DFT results

Within r2SCAN+rVV10, SiI4 on the 2×1 reconstructed Si(100) surface terminated by one Cl per dimer atom (coverage 0.85 per nm², intact) is found to have a minimum nonbonded I(ads)···Cl(surf) distance of 3.79 Å and a largest change in d(I–Si) from the free to the adsorbed molecule of 0.008 Å.